Crystal  Case  Functional  Remark  Result
amorphous InGaZnO4  O atom (bonded to 1 Ga and 2 Zn; 2.90 Å from the defect) at an O vacancy holding one H (charge +1; as H on metal; the missing O was bonded to 1 In and 3 Zn; nearest metals Zn at 1.8 Å, Zn at 2.0 Å, In at 2.2 Å, Zn at 2.6 Å and Ga at 3.3 Å)  HSE06 on r²SCAN geometries  such values missed their lab check; a learned potential made the glass  ¹⁷O QCC (C_Q) 5.78 MHz
amorphous oxide with a metal composition of In:Ga:Zn = 3:1:2  O atom (bonded to 2 In, 1 Ga and 1 Zn; to 1 In, 1 Ga and 1 Zn without the defect; 2.90 Å from the defect) at interstitial H (charge +1; as a hydroxyl; nearest metals In at 2.5 Å, Zn at 2.5 Å, Zn at 2.5 Å, Ga at 2.7 Å and Ga at 3.0 Å)  HSE06 on r²SCAN geometries  such values missed their lab check; a learned potential made the glass  ¹⁷O QCC (C_Q) 2.89 MHz
amorphous oxide with a metal composition of In:Ga:Zn = 2:1:1  O atom (bonded to 2 In, 1 Ga and 1 Zn; 2.52 Å from the defect) at an O vacancy holding one H (charge -1; as H on metal; the missing O was bonded to 2 In and 2 Zn; nearest metals Zn at 1.5 Å, Zn at 2.1 Å, In at 2.5 Å, In at 2.5 Å and In at 2.9 Å)  HSE06 on r²SCAN geometries  such values missed their lab check; a learned potential made the glass; it may ionize in a larger cell; metals trap two of the electrons, and in HSE06 such forms are almost never as stable as charge +1; includes a lasting rearrangement of the glass  ¹⁷O QCC (C_Q) -3.08 MHz
amorphous In-Zn oxide (In:Zn = 1:3)  O atom (bonded to 4 Zn; 3.61 Å from the defect) at interstitial H (charge -1; as H on metal; nearest metals Zn at 1.7 Å, Zn at 1.7 Å, Zn at 2.5 Å, Zn at 2.7 Å and Zn at 2.8 Å)  DFT-r2SCAN  such values missed their lab check; a learned potential made the glass; usually not the lowest form at this charge  ¹⁷O QCC (C_Q) 2.83 MHz; EFG asymmetry parameter η 0.12